| compound | system | functional | remark | result |
|---|---|---|---|---|
| SiH3 adsorbed on Si-terminated TaSi2(10-12) precovered with 7.9 Br per nm² | 1.53 nm² cell | rev-vdW-DF2 | this method missed its lab check on clean surfaces; the surface itself rearranges; an adsorbed state may be short-lived; the layer has a lower arrangement that the search missed; may include a further rebuilding of the surface | formation energy (against SiH4(g) and H2(g)) 0.59 eV; change in adsorption energy from the clean surface (positive if weaker) 1.48 eV |
| silicon on the carbon site near the interface of nitrided SiO2 on 4H-SiC(11-20) | 2.1 Å into the 4H-SiC from interface 2, at a site bonded to 4 Si, Fermi level at the VBM of 4H-SiC, against Si and graphite | HSE | one site in one model; not checked against measurements | formation energy (charge +2) 3.91 eV; formation energy (charge +1) 3.92 eV; formation energy (charge 0) 4.20 eV |
| Hf on Si's site near the interface of monoclinic HfO2(001) on amorphous SiO2 | 2.6 Å into the amorphous SiO2 from interface 2, at a site bonded to 4 O, Fermi level at the VBM of monoclinic HfO2, against hcp Hf and Si | HSE | one site in one model; a hybrid's energy for a metal is a doubtful reference; not checked against measurements | formation energy (charge 0) -0.66 eV |
| TaH3(NH3)Cp2 adsorbed on N-terminated ε-TaN(10-11) | - | RPBE//rev-vdW-DF2 | the same calculation in rev-vdW-DF2 missed its lab check; an adsorbate's ring lies on the surface, and has nearly left its metal; some starts fell apart, so it may be short-lived | formation energy (against Ta(s), CH4(g), NH3(g) and H2(g)) 11.44 eV |
| SiBrI2 adsorbed on Si-terminated HfSi(210) (axes b < c < a) | - | rev-vdW-DF2 | this method missed its lab check; some starts fell apart, so it may be short-lived | formation energy (against HBr(g), SiH4(g), HI(g) and H2(g)) -4.66 eV |
| near-interface oxygen vacancy in a-HfO2/a-In2O3 | 0.6 Å into the amorphous In2O3 from interface 1, at a site bonded to 1 Hf + 2 In, Fermi level at the VBM of amorphous In2O3, against O2 molecules | r²SCAN | one site in one model; a lower state of another sort isn't counted; a lower structure may be missing; not checked against measurements | formation energy (charge +2) 0.03 eV |
| SiFCH3* on tetragonal MoSi2(110) (Mo/Si termination) | - | optB88-vdW//rev-vdW-DF2 | the same calculation in rev-vdW-DF2 missed its lab check | formation energy (against CH4(g), SiH4(g), HF(g) and H2(g)) -1.69 eV |
| atomic C adsorbed on Ir(111) precovered with 9.7 O per nm² | 1.03 nm² cell | rev-vdW-DF2 | this method missed its lab check on clean surfaces; the layer rearranges into a higher form than its reference, and a lower one may exist; the search may have missed a lower arrangement of the layer | formation energy (against CH4(g) and H2(g)) 3.07 eV; change in adsorption energy from the clean surface (positive if weaker) 1.69 eV |
| N on O's site near the interface of SiO2 on Si(001) | 0.3 Å into the Si from interface 2, at a site bonded to 2 Si, Fermi level at the VBM of Si, against N2 molecules and O2 molecules | HSE | one site in one model; includes a wider rearrangement of the stack; its depth differs with its charge; not checked against measurements | formation energy (charge +1) 4.15 eV |
| O vacancy in the interfacial region of orthorhombic HfO2(100) on amorphous Al2O3 | 5.9 Å into the orthorhombic HfO2 from interface 1, at a site bonded to 3 Hf, Fermi level at the VBM of orthorhombic HfO2, against O2 molecules | HISS | one site in one model; not checked against measurements | formation energy (charge +1) 2.10 eV; formation energy (charge 0) 6.92 eV; formation energy (charge -1) 12.99 eV; formation energy (charge -2) 18.91 eV |
| cyclo[C(CHCH3)CH(O)CHCHCH] adsorbed on Rh(100) | - | RPBE//rev-vdW-DF2 | the same calculation in rev-vdW-DF2 missed its lab check | formation energy (against CH4(g), H2O(g) and H2(g)) 8.58 eV |
| interstitial H near the interface of ZrO2/SiO2 on Si(001) | 0.3 Å into the amorphous SiO2 from interface 4, the lower (001) face of Si against SiO2, bonded to 1 O at charge +1, bonded to 1 Si at charge -1, Fermi level at the VBM of Si, against H2 molecules | HSE | one site in one model; not checked against measurements | formation energy (charge 0) 1.62 eV |
| Al(CH3)2 adsorbed on Al-terminated γ-TiAl(110) precovered with 17.5 F per nm² | 1.37 nm² cell | r2SCAN+rVV10//rev-vdW-DF2 | the same calculation in rev-vdW-DF2 missed its lab check on clean surfaces; the surface itself rearranges; the layer has a lower arrangement that the search missed; the search may have missed a lower arrangement of the layer; may include a further rebuilding of the surface; the slab's lower magnetic state isn't used | formation energy (against Al(s), CH4(g) and H2(g)) 0.09 eV |
| oxygen vacancy near the Al2SiO5/GaN(0001) interface | 4.8 Å into the amorphous Al2SiO5 from interface 2, the N face, (000-1), of GaN against Al2SiO5, at a site bonded to 3 Al, Fermi level at the VBM of GaN, against O2 molecules | HSE | one site in one model; not converged with the cell's size; not checked against measurements | formation energy (charge 0) 6.16 eV |
| CH2OH adsorbate on Ru(0001) precovered with acetylacetonate (acac) at an areal density of 2.5 nm⁻² | 1.59 nm² cell, acac: acetylacetonate | rev-vdW-DF2 | this method missed its lab check on clean surfaces | formation energy (against CH4(g), H2O(g) and H2(g)) 0.88 eV |
| Cu(P(CH3)3)Cp adsorbed on Cu(111) | - | r2SCAN+rVV10//rev-vdW-DF2 | the same calculation in rev-vdW-DF2 missed its lab check | formation energy (against Cu(P(CH3)3)Cp(g)) -2.17 eV; formation energy (against Cu(s), CH4(g), PH3(g) and H2(g)) 6.41 eV |
| interstitial oxygen in amorphous gallium zinc oxide (Ga:Zn = 2:1) | at a site where it rests at charge 0 as a peroxide ion, with O bonded to Ga at 1.89 Å, Ga at 2.00 Å, Zn at 2.45 Å, and O bonded to Zn at 1.97 Å, Ga at 2.07 Å, Fermi level at the conduction band minimum, against ½O2 | r²SCAN | a learned potential made the glass; not checked against measurements, and a related check on crystals missed; one site in one model | formation energy (charge -2) -1.61 eV |
| near-interfacial O_i defect in an a-HfO2/a-InGa3Zn2O8 stack | 0.2 Å into the amorphous InGa3Zn2O8 from interface 1, bonded to 1 Hf + 1 O + 1 Zn at charge 0, bonded to 1 Hf + 1 In + 1 Zn at charge -2, Fermi level at the VBM of amorphous InGa3Zn2O8, against O2 molecules | r²SCAN | one site in one model; includes a wider rearrangement of the stack; the defect moves or rebonds away from this site; not converged with the cell's size; its depth differs with its charge; not checked against measurements | formation energy (charge -2) 2.87 eV |
| adsorbed CH3CH(CH3)NCCH3 on Al-terminated Ni2Al3(10-11) | - | RPBE//rev-vdW-DF2 | the same calculation in rev-vdW-DF2 missed its lab check | formation energy (against CH4(g), NH3(g) and H2(g)) 4.80 eV |
| atomic Ni adsorbed on Ni-terminated δ-Ni2Si(100) (axes b < a < c) precovered with 8.6 SiCl per nm² | 1.05 nm² cell | optB88-vdW//rev-vdW-DF2 | the same calculation in rev-vdW-DF2 missed its lab check on clean surfaces; the layer rearranges into a lower form than its reference | formation energy (against Ni(s)) -0.27 eV; change in adsorption energy from the clean surface (positive if weaker) -0.29 eV |
| SiH2Cl adsorbed on Si-terminated IrSi(011) (axes b < a < c) precovered with 5.1 F per nm² | 1.57 nm² cell | r2SCAN+rVV10//rev-vdW-DF2 | the same calculation in rev-vdW-DF2 missed its lab check on clean surfaces | formation energy (against SiH4(g), HCl(g) and H2(g)) -2.23 eV; change in adsorption energy from the clean surface (positive if weaker) 0.47 eV |
| O_i near the interface between amorphous Al2O3 and β-Ga2O3(-201) | 0.7 Å into the β-Ga2O3 from interface 1, bonded to 3 Ga at charge +1, bonded to 3 Ga at charge -2, Fermi level at the VBM of β-Ga2O3, against O2 molecules | HISS | one site in one model; its depth differs with its charge; not checked against measurements | formation energy (charge -1) 6.53 eV |
| Al vacancy near the interface of Al0.5Ga0.5N strained in-plane to the GaN(0001) lattice | 1.6 Å into the Al0.5Ga0.5N from interface 1, the Ga face, (0001), of GaN against Al0.5Ga0.5N, at a site bonded to 4 N, Fermi level at the VBM of GaN, against fcc Al | r²SCAN | one site in one model; the defect moves or rebonds away from this site; not checked against measurements | formation energy (charge +3) 8.95 eV; formation energy (charge +2) 9.36 eV |
| SiH3SiH2SiH2 adsorbed on Si-terminated CoSi2(111) precovered with 9.0 Cl per nm² | 1.12 nm² cell | r2SCAN+rVV10//rev-vdW-DF2 | the same calculation in rev-vdW-DF2 missed its lab check on clean surfaces; the surface itself rearranges; the layer rearranges into a higher form than its reference, and a lower one may exist; may include a further rebuilding of the surface | formation energy (against SiH4(g) and H2(g)) 0.61 eV |